{"formula": "Ta_Co substitution at the Σ11 (113)[1-10] STGB in CaF2-type CoSi2", "case": "1.07 solute atoms per nm²", "xc": "DFT-r2SCAN", "remark": "not checked against measurements", "segregation energy relative to the equivalent site in bulk CoSi2 (negative if bound), most stable site [eV]": -2.31}